DFT results

Task: estimate the r2SCAN result for rhombohedral GeSiCSn (R3m) (remark: doubtful: it includes the strain energy of another functional's geometry).
Answer: enthalpy of formation 0.3 eV/atom